free pair of neutral zinc and rhenium atoms, lowest-energy state found, separate α and β spatial orbitals; scalar-relativistic r²SCAN; ⟨S²⟩ value at R = 1.4 Å: 3.79; ⟨S²⟩ value at R = 1.5 Å: 3.80; ⟨S²⟩ value at R = 1.6 Å: 3.81; ⟨S²⟩ value at R = 1.8 Å: 3.85; ⟨S²⟩ value at R = 2 Å: 8.82; ⟨S²⟩ value at R = 2.2 Å: 8.84
RhAl(110)/Pca2_1-Hf₀.₅Zr₀.₅O₂(001)/RhAl(110) heterostructure under short-circuit boundary conditions, 8 cation planes thick, ordered alloy, CsCl-type RhAl strained to fit the film, abrupt single-domain model, polarization counted from cubic fluorite, polarized from bottom to top, with one O vacancy in the outermost layer at the top interface, one per 79 Å², neutral cell; RPBE on r²SCAN+rVV10 geometries (remark: not checked against measurements); E_f(vacancy) (vs. O₂ at 0 K, uncorrected): 3.55 eV
the reaction Co(C2H5)Cl* + H* → CoCl* + C2H6* on Al/Co-terminated CoAl(110); RPBE//rev-vdW-DF2 (remark: this method puts whole depositions too far uphill; the program warned about an electronic state); reaction energy relative to isolated adsorbed species, without coadsorbate interactions: -0.51 eV
one adsorbed Ru atom on a (100)-oriented Cu substrate compressed by 1.5% along both in-plane directions; transition-state theory on r²SCAN+rVV10 (remark: not checked against measurements); hopping rate per path in the easiest direction at 25 °C: 6.5 s⁻¹; hopping rate per path in the easiest direction at 100 °C: 1500 s⁻¹; hopping rate per path in the easiest direction at 250 °C: 750000 s⁻¹; hopping rate per path in the easiest direction at 400 °C: 2.3e+07 s⁻¹
solution reaction HCl + Si(OH)₃(OB(OH)₂) → BCl(OH)₂ + Si(OH)₄ (solvent: water), 1 M in pure H2O, no dissociation, no explicit solvent waters; ωB97M-V/SMD//B3LYP-D4 (remark: checked against only a few measurements); reaction free energy at 25 °C: 25.1 kJ mol⁻¹; change in electronic energy on reaction: 30.6 kJ mol⁻¹
Cl-passivated Si(001)-(2×1) with −3.0% biaxial in-plane strain, reaction H2(g) + Cl* → H* + HCl(g) (exchange with a surface group; the two bonds swap partners) at a surface Si atom, 2.22 nm² supercell; r²SCAN+rVV10; H-Si bond length of the newly formed bond in the product: 1.49 angstrom
amorphous In-Ga-Zn oxide (In:Ga:Zn = 2:1:1), In atom (with a share of the trapped electrons; neighbours O at 2.11, 2.13 and 2.31 Å; nearest metal In at 2.95 Å; 3.27 Å from the defect) at interstitial H (charge -1; as a hydroxyl; nearest metals In at 2.4 Å, In at 2.6 Å, Zn at 2.6 Å, In at 2.6 Å and In at 3.3 Å); LAK ΔSCF on r²SCAN geometries (remark: not checked against measurements; a learned potential made the glass; it may ionize in a larger cell; metals trap two of the electrons, and in HSE06 such forms are almost never as stable as charge +1; without the cell's charged background, about 0.2 eV higher per unit of positive charge); XPS chemical shift ΔEb of the In 3d level relative to its mean in the defect-free film: -0.33 eV
clean Ru(0001), surface Ru atom (bonded to 9 Ru, and to F of the adsorbate; level with the adsorbate-free surface's top heavy atom) beside reacted SiMe3F (split into C2H6FSi (on Ru) and CH3 (on Ru)), θ = 0.99 nm⁻²; r²SCAN ΔSCF on r²SCAN+rVV10 geometries (remark: its lab check passed, but had no case like this; other products may be lower); Fermi-referenced Ru 3d5/2 XPS binding energy calibrated to a single measured peak: 279.80 eV; Ru 3d5/2 binding energy shift relative to the substrate peak: -0.20 eV; initial-state contribution to the Ru 3d5/2 core-level shift relative to the substrate peak: -0.14 eV; final-state relaxation term in BE(Ru 3d5/2) − BE(substrate Ru 3d5/2): -0.06 eV
rock salt Al0.83Sc0.17N with compensating vacancies on 4.17% of the cation sites and compensating vacancies on 4.17% of the N sites, stress-free, one quasi-random Al38Sc8N46 cell; DFT-LDA; cell parameter a: 4.105 angstrom
clean Si-Co-Si trilayer-terminated CoSi₂(111), Ge atom (in GeH2; bonded to 2 H, and to Co and Si of the surface) of reacted GeH4 (split into GeH2 (on Co and Si) and 2 × H (on Si)), θ = 0.91 nm⁻²; r²SCAN ΔSCF on r²SCAN+rVV10 geometries (remark: its lab check passed, but had no case like this; a 3p hole stands in for the 3d one; other products may be lower); Fermi-referenced Ge 3d5/2 XPS binding energy calibrated to a single measured peak: 29.60 eV
H at an interstitial site in amorphous Ga-Zn oxide (Ga:Zn = 1:2 at. ratio), sample #4 (156 atoms), Fermi level at the CBM, relative to ½H₂; DD-PBE0 (remark: a learned potential made the glass; the activation energy is too high, to judge by measurements); sum of the lowest formation energy and the long-range migration barrier, charge +1: 1.21 eV
2,2,6,6-tetramethyl-3,5-heptanedione (enol) adsorbed on β-Si3N4(0001) with 6.0 F and 6.0 NH per nm², molecular adsorption, coverage 0.67 nm⁻²; ωB97M-V//r²SCAN+rVV10 (remark: not checked against measurements); adsorption energy E_ads (negative = exothermic): -0.80 eV
SiH₂CH₃_ad → SiHCH₃_ad + H_ad on δ-Ni₂Si (100) (Ni-terminated, axes b < a < c); optB88-vdW//rev-vdW-DF2 (remark: not checked against measurements); reaction energy relative to isolated adsorbed species, without coadsorbate interactions: 0.39 eV
gas-phase reaction MoEt5 → MoHEt4 + C2H4; ωB97M-V//PBE0-D3(BJ) (remark: not checked against measurements); ΔH‡ (298 K), one step: 92.0 kJ mol⁻¹; ΔG‡ (298 K, 1 bar), one step: 93 kJ mol⁻¹; ΔG‡ (500 K, 1 bar), one step: 94 kJ mol⁻¹; ΔG‡ (700 K, 1 bar), one step: 95 kJ mol⁻¹
CO₂ adsorbed at the Ru/Si-terminated (110) face of CsCl-type RuSi; optB88-vdW//rev-vdW-DF2 (remark: the same calculation in rev-vdW-DF2 missed its lab check on binding energies); Gibbs adsorption energy within the harmonic approximation at 200 °C and 10 Pa: 0.73 eV; Gibbs adsorption energy within the harmonic approximation at 300 °C and 10 Pa: 0.92 eV; Gibbs adsorption energy within the harmonic approximation at 400 °C and 10 Pa: 1.10 eV
wurtzite ZnO containing 50 at.% magnesium relative to total cations, (0001)-oriented film at +2% biaxial strain, single Zn₂₄Mg₂₄O₄₈ special quasirandom structure, monodomain; GGA-PBEsol (remark: not checked against measurements); e33: 1.99 C m⁻²; e31: -0.58 C m⁻²; e15: -0.36 C m⁻²; clamped-film piezoelectric coefficient e31,f: -2.18 C m⁻²
polar orthorhombic (Pca21) ZrO2 with Sr on 3.12% of the cation sites and compensating vacancies on 1.56% of the O sites, (111) film at -2% biaxial strain, one quasi-random Zr31SrO63 cell, uniform polarization reversal with the polar and spacer layers swapping roles; r²SCAN (remark: not checked against measurements); polarisation switching barrier: 35.7 meV per formula unit; ΔE between final and initial polarization states, E_final − E_initial, with dopants kept on their original sites: 29.8 meV per formula unit; switched charge density along c divided by two (Ps): 48.7 μC cm⁻²
bare Mo(110), reaction MoCp2H2 → MoH(C5H5)2* + H* (MoCp2H2 = bis(cyclopentadienyl)dihydridomolybdenum) at a full inhibitor layer of acetic acid (bound by AcOH → C2H3O* + O* + ½ H2; 3.9 per nm²), less one molecule per cell,, 1.54 nm² cell; r²SCAN+rVV10 (remark: not checked against measurements; a higher saddle may lie on the way; an unconfirmed saddle; the inhibitors move aside, over an unknown barrier); apparent barrier (transition state vs. separated reactants): -0.55 eV; activation barrier relative to the adsorbed state: 0.64 eV; shift of the transition-state energy by the inhibitor, inhibited less uninhibited surface, each at its best site: 2.72 eV
W(110) with 3.5×10¹⁴ O/cm² on its terrace, etch step *WO2 + *O → WO3(g) (the W is an adatom, and takes O from the terrace), 1.13 nm² supercell; r²SCAN+rVV10 (remark: not checked against measurements); reaction energy to the separated products: 7.16 eV; surface reaction energy before product desorption: 0.63 eV; reaction energy of the product desorption step: 6.53 eV
gas-phase reaction SeH(tBu) → Se + isobutane; PBE0-D3(BJ) (remark: not checked against measurements); ΔH_rxn at 298 K: 168.7 kJ mol⁻¹; entropy change of the reaction at 298 K and 1 bar: 119 J/(mol K)
polar o-phase (Pca21) ZrO₂ (111) film with 4 layers of metal ions and vacuum on both sides, polar c axis, OH⁻ groups added to the positive face and H⁺ ions to the negative face, 1 of each per 46 Å² surface cell; one-shot HSE06 on r²SCAN+rVV10 orbitals and geometries (remark: not checked against measurements; sensitive to the arrangement of H); ionization potential change ΔI compared with the bare slab (bulk valence band top to vacuum level, both faces averaged): -0.72 eV
the gas-phase dissociation MnO2 → MnO + O; CCSD(T)//ωB97X-D3(BJ) (remark: not checked against measurements; some of this molecule's thresholds have a large triples correction; spin-contaminated); bond dissociation energy D_0: 4.44 eV
gaseous Sn(O2CH)2, name: bis(formato)tin; r²SCAN-D4//ωB97X-D3(BJ) (remark: not checked against measurements); IE_v: 9.41 eV; adiabatic ionization energy: 9.11 eV; adiabatic electron affinity including structural rearrangement of the anion: 1.04 eV; vertical electron detachment energy of the rearranged anion: 2.06 eV
gaseous CuBr, name: copper monobromide; binary-encounter-Bethe (BEB) theory on Hartree-Fock orbitals with an ωB97M-V threshold (remark: not checked against measurements; its ionization threshold is unsure; Hartree-Fock's electronic state may differ from DFT's); total electron impact ionisation cross-section at 70 eV: 7.75 Å²; total electron impact ionisation cross-section at 100 eV: 7.52 Å²; total electron impact ionisation cross-section at 200 eV: 6.20 Å²; total electron impact ionisation cross-section at 500 eV: 3.95 Å²; total electron impact ionisation cross-section at 1000 eV: 2.52 Å²